Simulation summary

crystal & symmetry & functional & result \\
\hline
RbBeGaBr$_{4}$ (rubidium beryllium gallium bromide) & P2$_{1}$/m & HSE & calculated band gap 4.0 eV \\
C12H18Br4 & Cc & r²SCAN+rVV10 & mean electron mass 4.60 m_e \\
CsRb$_{3}$In$_{2}$I$_{6}$ (cesium rubidium indium iodide) & C2/m & r²SCAN+rVV10 & mean Bader basin volume (Cs) 40.1 Å³; mean Bader basin volume (Rb) 30.8 Å³; mean Bader basin volume (In) 34.9 Å³; mean Bader basin volume (I) 60.0 Å³ \\
CdZnSn$_{2}$Sb$_{4}$ (cadmium zinc tin antimonide) & I$\bar{4}$ & r²SCAN+rVV10 & volume 33 Å³/atom \\
BaCuSn2S4 & Cmcm & r²SCAN & energy of formation -0.9 eV/atom \\
AuCa$_{2}$N & #160 & HSE & calculated band gap 1.0 eV \\
NiInHfS3 & P-1 & r²SCAN & electrons per atom (filled shells, S 3p) 4.6; band centre from the Fermi level (filled shells, S 3p) -3.92 eV \\
LaYTe$_{2}$ (lanthanum yttrium telluride) & R3m & r²SCAN+rVV10 & shear modulus 32.7 GPa; Young's modulus 83.5 GPa; Poisson ratio 0.28; density 6.37 g/cm³; hydrostatic bulk modulus 61.9 GPa; universal anisotropy index 1.1 \\